Simulation summary

r2SCAN+rVV10 predicts that a 4-atom Co cluster on bare rutile TiO2(110) (lowest flat-lying form) (remark: depends on the slab's thickness) has a minimum Co–Co distance within the cluster of 2.35 Å, a d_min to surface O of 2.00 Å, an overall charge state of the cluster from Bader charge analysis of 2.00 e, a sum of the Hirshfeld spin moments of the cluster atoms of 8.2 μB and an adhesion energy from a single-point free-cluster reference at the supported geometry (positive if bound) of 6.24 eV.
r2SCAN+rVV10 gives a supported Co2 cluster on the bare (10-10) facet of ZnO in the wurtzite (B4) structure (energetically best arrangement flat on the substrate) a minimum Co–Co distance within the cluster of 2.10 Å, a d_min to surface O of 1.88 Å, an overall charge state of the cluster from Bader charge analysis of 0.56 e, a sum of the Hirshfeld spin moments of the cluster atoms of 4.2 μB and an adhesion energy from a single-point free-cluster reference at the supported geometry (positive if bound) of 3.80 eV.